transition-state theory with Eckart tunneling on ωB97M-V//ωB97X-D3(BJ) predicts that the gas-phase protolysis TiCpCl3 + CH3OH → Ti(CH3O)Cl3 + CpH (remark: this method missed its lab check on rates; part of the path wasn't followed, so the barrier may be higher) has a log10(k∞/cm³ molecule⁻¹ s⁻¹) at 100 °C of -29.9, a log10(k∞/cm³ molecule⁻¹ s⁻¹) at 200 °C of -26.9, a log10(k∞/cm³ molecule⁻¹ s⁻¹) at 300 °C of -24.9 and a log10(k∞/cm³ molecule⁻¹ s⁻¹) at 400 °C of -23.4.
PBEsol on HSE06 geometries gives Rh substituting for Ga in beta-Ga2O3 (charge +2, spin 1, on the Ga site with 6 O at a mean 2.00 Å, about Cs symmetry, nucleus: Rh with 6 O at 1.91 to 2.01 Å, part of the defect and with the most spin) a site spin magnetisation (Voronoi-cell integration) of 0.904 electrons.
r2SCAN+rVV10 gives an isolated Sn adatom at the A-type step (square microfacet) of Pt(111) (remark: the slab's magnetism may be an artefact) an adsorption energy difference between the foot of the step and the terrace (step minus terrace, negative if the step is favored) of -0.755 eV.
r2SCAN+rVV10 gives the reaction Si-C + HCl → Si-Cl + H-C of one molecule with one Si-C bond in amorphous SiOCN with 11% H (modelled as Si40O40N18C10H14) (at one 1.98 Å bond picked for a low transition state, with the attacked Si bonded to 3 O and 1 C, and the leaving C to 2 H and 2 Si at angles of 101°, 102° and 140° to the bond, at the transition state) (remark: the glass is a bond-switching model; a higher saddle may lie on the way) a ν_imag (rest of the glass frozen) of 171 cm-1, a leaving-group distance d(Si–C_lg) at the attacked Si of 3.85 Å, a d(Si–Cl) between the attacked atom and the Cl from the molecule of 4.19 Å, a separation between the incoming molecule's Cl and the transferred H of 3.23 Å and a distance between the leaving C and the transferred H of 1.09 Å.
ωB97M-V//r2SCAN+rVV10 gives the ligand transfer Cl* + Hacnac → acnac* + HCl (acnac = 4-iminopent-2-en-2-olate), which hands acnac to a top Mg atom (originally bonded to 5 Cl) on (10-14) MgCl2 surface (surface area of 1.56 nm² per cell) (remark: not checked against measurements; the product has a lower form) an overall reaction energy, separated reactants to separated products of 0.51 eV and a desorption energy of the gaseous reaction product of 0.46 eV.
r²SCAN gives cubic SrTiO3 (Pm-3m) containing 1.0×10²¹ cm⁻³ substitutional H on O sites (2.08% site fraction) (periodically repeated neutral dopants, lattice constants fixed at the undoped r2SCAN values, no SOC) (remark: not checked against measurements) an electron–dopant scattering potential (rms matrix element × cell volume) for states 0.80 Å⁻¹ apart and 0.09 eV from the band edge of 2 eV Å³.
r2SCAN+rVV10 predicts that free-standing SnO2 in the rutile structure (P42/mnm, (100) slab, thickness = 6 cation layers) ((2×1) cell, peroxide-type oxygen coverage of 1 added O per 30 Å² on each side) (remark: not checked against measurements) has a mean bond distance of surface peroxide O with cation coordination number 2 of 2.14 Å and a surface average Bader charge of peroxidic oxygen bound to 2 cations of -0.71 e.
binary-encounter-Bethe (BEB) theory on G0W0 levels//ωB97X-D3(BJ) predicts that gaseous Si(NMe2)(OMe) (name: (dimethylamido)(methoxo)silicon) (remark: not checked against measurements) has an electron-impact ionisation rate coefficient for Maxwellian electrons at kT = 2 eV of 5.9e-16 m³/s, an electron-impact ionisation rate coefficient for Maxwellian electrons at kT = 3 eV of 4.1e-15 m³/s, an electron-impact ionisation rate coefficient for Maxwellian electrons at kT = 5 eV of 2.4e-14 m³/s and an electron-impact ionisation rate coefficient for Maxwellian electrons at kT = 10 eV of 1.2e-13 m³/s.
transition-state theory with Eckart tunneling on ωB97M-V//ωB97X-D3(BJ) predicts that the gas-phase abstraction Pt(CH3)2(CO)2 + OH → Pt(CH2)(CH3)(CO)2 + H2O (remark: not checked against measurements; overstated, as the saddle lies below the reactants) has a log10(k∞/cm³ molecule⁻¹ s⁻¹) at 100 °C of -12.4, a log10(k∞/cm³ molecule⁻¹ s⁻¹) at 200 °C of -12.4, a log10(k∞/cm³ molecule⁻¹ s⁻¹) at 300 °C of -12.4 and a log10(k∞/cm³ molecule⁻¹ s⁻¹) at 400 °C of -12.4.
GGA-PBEsol gives the band of the Hf-N stretch of NH bonded to C and Hf (mixed with the skeletal bend at C bonded to two C and N; skeletal bend at Hf bonded to N and six O; the lower in wavenumber of 2 such; one mode per cell) at the reacting site after the step OH* + aniline → NHPh* + H2O on hydroxyl-terminated monoclinic HfO2(-111) with 2.3 terminal and 2.3 bridged OH per nm² (in-plane cell area of 1.3 nm²) (remark: the product may have lower forms) a ⟨d⟩ of the stretching bonds of 2.133 Å.
r²SCAN gives a V_As defect in the vicinity of the interface between Al2O3 and the In-terminated (001) surface of InAs (8.2 Å into the InAs from interface 2, the lower cation-terminated (001) face of InAs against Al2O3, at a site bonded to 4 In) (remark: one site in one model; shallow levels aren't counted) a defect charge q stable over the whole InAs bandgap of 1 e.
LC-ωPBE-D3(BJ)/SMD//B3LYP-D4 predicts that the aqueous cleavage of the Si-O bond of SiF-O at a corner of the cage Si4O6, whose other corners bear H (a cluster model of SiO2) by water (helped by H3PO4) (microsolvated by 3 extra waters, 1 mol/L etchant, associative route) (remark: this method missed its lab check) has an activation free energy at 25 °C (largest rise from the reactants or any earlier minimum) of 33.8 kJ/mol and a log10 k (Eyring, per bond, k in s⁻¹, 25 °C, 1 M etchant) of 6.9.